Calculated properties

## amorphous form of InGaZnO4, O atom (neighbours Ga at 1.81 Å (which has 4 O), In at 2.06 Å (6 O), In at 2.10 Å (5 O)), defect-free, quenched sample 8, 1 eV broadening, energy scale calibrated to ZnO's measured peak
LAK with a full core hole on r²SCAN geometries results
remark: such values missed their lab check; a learned potential made the glass
oxygen K-edge XAS onset (0.25 Mb cross-section threshold): 531.92 eV
center of gravity of the O K-edge absorption from 528 to 548 eV: 538.76 eV
O K-edge XAS peak position (1st of 3 peaks): 533.2 eV
energy of the 2nd of 3 peaks in the O K-edge XANES: 536.1 eV
O K-edge photoabsorption peak location (no. 3 of 3): 538.7 eV